First-principles data

Q: What does harmonic transition-state theory on optB88-vdW//rev-vdW-DF2 give for the reaction N2H4* + Br* → NH2NH* + HBr* on Mo(110) (remark: the same calculation in rev-vdW-DF2 missed its lab check on barriers; only an estimate, as no saddle converged)?
A: The log10 of the forward reaction rate per site in s⁻¹ at unit coverages and 200 °C is -4.5, the log10 of the forward reaction rate per site in s⁻¹ at unit coverages and 300 °C is -1.3, the log10 of the forward reaction rate per site in s⁻¹ at unit coverages and 400 °C is 0.9 and the log10 of the reverse rate constant in s⁻¹ at 300 °C, per site at unit coverages is 8.7.

Task: estimate the harmonic transition-state theory on rev-vdW-DF2 result for the reaction Ru(CH2CHCH2)2(cod)* + H* → Ru(CH2CHCH2)(cod)* + CH3CHCH2* on Ru(0001) (cod: 1,5-cyclooctadiene) (remark: this method missed its lab check on barriers).
Answer: log10 of the forward reaction rate per site in s⁻¹ at unit coverages and 200 °C 1.2, log10 of the forward reaction rate per site in s⁻¹ at unit coverages and 300 °C 3.4, log10 of the forward reaction rate per site in s⁻¹ at unit coverages and 400 °C 5.0 and log10 of the reverse rate constant in s⁻¹ at 300 °C, per site at unit coverages -15.7